Calculated properties

* Al7P2AsSb4 (space group R3m): r2SCAN lattice parameter a 4.174 Å, unit-cell edge length c 71.88 Å, mass density 3.733 g/cm³, mean NN distance 2.499 Å